{"formula": "reaction Ir(EtCp)(CO)2* → Ir(EtCp)(CO)* + CO* on Ir(111) precovered with 5.6 NH per nm²", "case": "simulation cell of 1.61 nm² in the surface plane", "xc": "RPBE//rev-vdW-DF2", "remark": "the layer rearranges into a higher form than its reference, and a lower one may exist; an adsorbate's ring lies on the surface, and has nearly left its metal; the layer has a lower arrangement that the search missed; the barrier may be too high, as the path starts above the reactants' lowest state; the search may have missed a lower arrangement of the layer", "forward activation barrier from the adsorbed reactant [eV]": 0.83}